## Rb3SeS2 in Immm
r2SCAN+rVV10 results
bulk modulus: 16 GPa